Hf0.5Zr0.5O2:Ba (Pca2₁, 6.25% cation-site substitution, 3.12% of O sites vacant for charge balance), (001) thin film under -2% epitaxial strain, equal biaxial, one Hf15Zr15Ba2O62 SQS supercell, single-domain, Cartesian 1 along the longest lattice vector of the polar cell, 3 along +P with fluorite as the zero of polarization by DFT (PBEsol) (remark: not checked against measurements) => piezoelectric stress constant e31 -0.84 C m⁻², piezoelectric stress constant e32 -1.96 C m⁻², piezoelectric stress constant e15 -0.08 C m⁻², piezoelectric stress constant e24 0.63 C m⁻²
La,Ti-codoped polar orthorhombic (Pca2_1) HfO2 with La on 12.5% and Ti on 6.25% of the cation sites and compensating vacancies on 3.12% of the O sites, unstressed, one Hf26La4Ti2O62 special quasi-random structure, single-domain, long axis labelled 1, positive 3 along the polarization relative to the fluorite parent phase by DFT-LDA (remark: not checked against measurements; the polar phase is strongly distorted) => piezoelectric stress constant e31 0.51 C m⁻², piezoelectric stress constant e32 -0.92 C m⁻², piezoelectric stress constant e15 0.20 C m⁻², piezoelectric stress constant e24 0.57 C m⁻²
(Li, Ti)-codoped w-GaN with Li on 12.5% and Ti on 25% of cation sites, 0 GPa, Ga30Ti12Li6N48 quasirandom supercell, single configuration, one polar domain by DFT (PBEsol) (remark: not checked against measurements) => piezoelectric stress constant e31 -0.40 C m⁻², piezoelectric stress constant e15 -0.15 C m⁻², e31,f -1.01 C m⁻²
Zn0.67Mg0.33O (wurtzite), Sn content 4.17% of cation sites, compensating cation vacancies 4.17% of cation sites, 0 GPa, Zn28Mg16Sn2O48 quasirandom supercell, single configuration, one polar domain by DFT (PBEsol) (remark: not checked against measurements) => piezoelectric stress constant e31 -0.44 C m⁻², piezoelectric stress constant e15 -0.38 C m⁻², e31,f -2.68 C m⁻²
wurtzite GaN with 33.3% La on the cation sublattice, (0001) film, εxx = εyy = -3%, single SQS cell (Ga32La16N48), single ferroelectric domain by r2SCAN meta-GGA (remark: not checked against measurements) => piezoelectric stress constant e31 -0.98 C m⁻², piezoelectric stress constant e15 -0.76 C m⁻², e31,f -0.80 C m⁻²
polar orthorhombic (Pca21) ZrO2 with Sr on 3.12% of the cation sites and compensating vacancies on 1.56% of the O sites, (001) film at -3% biaxial strain, one quasi-random Zr31SrO63 cell, single domain, axis 1 the long one and 3 along the polarization as counted from fluorite by r2SCAN meta-GGA (remark: not checked against measurements) => piezoelectric stress constant e31 -0.58 C m⁻², piezoelectric stress constant e32 -2.21 C m⁻², piezoelectric stress constant e15 -0.01 C m⁻², piezoelectric stress constant e24 0.80 C m⁻²
wurtzite Al0.67Sc0.33N with Zn on 8.33% of the cation sites and Hf on 8.33% of the cation sites, stress-free, one quasi-random Al24Sc16Hf4Zn4N48 cell, single domain by HSE06 hybrid DFT (remark: not checked against measurements) => piezoelectric stress constant e31 -0.73 C m⁻², piezoelectric stress constant e15 -0.20 C m⁻², e31,f -3.38 C m⁻²
polar o-HfO2 with 12.5% of the cations replaced by Ti, unstressed, one Hf28Ti4O64 special quasi-random structure, single-domain, long axis labelled 1, positive 3 along the polarization relative to the fluorite parent phase by HSE06 hybrid DFT (remark: not checked against measurements) => piezoelectric stress constant e31 -4.90 C m⁻², piezoelectric stress constant e32 -2.79 C m⁻², piezoelectric stress constant e15 -0.74 C m⁻², piezoelectric stress constant e24 0.41 C m⁻²
scandium-doped wurtzite AlN, 50% of cation sites, column-ordered along the c direction, monodomain state, Al24Sc24N48 cell at its equilibrium lattice parameters by r2SCAN+rVV10 => piezoelectric stress constant e31 -0.89 C m⁻², piezoelectric stress constant e15 -0.16 C m⁻², e31,f -4.53 C m⁻²
Hf0.5Zr0.5O2:Dy (Pca2₁, 12.5% cation-site substitution, 3.12% of O sites vacant for charge balance), unstressed, one Hf14Zr14Dy4O62 special quasi-random structure, single-domain, long axis labelled 1, positive 3 along the polarization relative to the fluorite parent phase by DFT (PBEsol) (remark: not checked against measurements) => piezoelectric stress constant e31 0.14 C m⁻², piezoelectric stress constant e32 -1.03 C m⁻², piezoelectric stress constant e15 0.24 C m⁻², piezoelectric stress constant e24 0.78 C m⁻²
wurtzite GaN with 16.7% B on the cation sublattice, (0001) film, εxx = εyy = +1%, single SQS cell (Ga40B8N48), single ferroelectric domain by DFT (PBEsol) (remark: not checked against measurements; linear only in small strains) => piezoelectric stress constant e31 -0.18 C m⁻², piezoelectric stress constant e15 -0.11 C m⁻², e31,f -0.24 C m⁻²
wurtzite AlN with Sc on 41.7% of the cation sites, (0001) film at -1% biaxial strain, one quasi-random Al28Sc20N48 cell, single domain by r2SCAN meta-GGA (remark: not checked against measurements) => piezoelectric stress constant e31 -0.74 C m⁻², piezoelectric stress constant e15 -0.27 C m⁻², e31,f -2.26 C m⁻²
ZrO2:Sb (Pca2₁, 12.5% cation-site substitution, 3.12% of O sites vacant for charge balance), unstressed, one Zr28Sb4O62 special quasi-random structure, single-domain, long axis labelled 1, positive 3 along the polarization relative to the fluorite parent phase by r2SCAN+rVV10 (remark: not checked against measurements) => piezoelectric stress constant e31 -2.13 C m⁻², piezoelectric stress constant e32 -2.10 C m⁻², piezoelectric stress constant e15 -0.77 C m⁻², piezoelectric stress constant e24 0.83 C m⁻²
polar o-Hf0.5Zr0.5O2 with 12.5% of the cations replaced by Te, unstressed, one Hf14Zr14Te4O64 special quasi-random structure, single-domain, long axis labelled 1, positive 3 along the polarization relative to the fluorite parent phase by DFT (PBEsol) (remark: not checked against measurements) => piezoelectric stress constant e31 -1.53 C m⁻², piezoelectric stress constant e32 -1.19 C m⁻², piezoelectric stress constant e15 -0.38 C m⁻², piezoelectric stress constant e24 0.62 C m⁻²
polar o-ZrO2 with 6.25% of the cations replaced by Ti, (001) thin film under -3% epitaxial strain, equal biaxial, one Zr30Ti2O64 SQS supercell, single-domain, Cartesian 1 along the longest lattice vector of the polar cell, 3 along +P with fluorite as the zero of polarization by r2SCAN+rVV10 (remark: not checked against measurements) => piezoelectric stress constant e31 -0.82 C m⁻², piezoelectric stress constant e32 -2.37 C m⁻², piezoelectric stress constant e15 -0.04 C m⁻², piezoelectric stress constant e24 0.96 C m⁻²
ZrO2:Zn (Pca2₁, 3.12% cation-site substitution, 1.56% of O sites vacant for charge balance), (001) thin film under -2% epitaxial strain, equal biaxial, one Zr31ZnO63 SQS supercell, single-domain, Cartesian 1 along the longest lattice vector of the polar cell, 3 along +P with fluorite as the zero of polarization by DFT (PBEsol) (remark: not checked against measurements) => piezoelectric stress constant e31 -0.82 C m⁻², piezoelectric stress constant e32 -2.13 C m⁻², piezoelectric stress constant e15 -0.06 C m⁻², piezoelectric stress constant e24 0.85 C m⁻²